Computed values

H interstitial near the nitrided SiO2–4H-SiC(11-20) interface, site in a-SiO2 at 1.4 Å from interface no. 1, bound to 1 N in the +1 state and to 1 Si in the -1 state | r²SCAN (remark: one site in one model; its depth differs with its charge; the same calculation in HSE06 missed its lab check) | transition level above valence band of 4H-SiC (+1/-1) 2.16 eV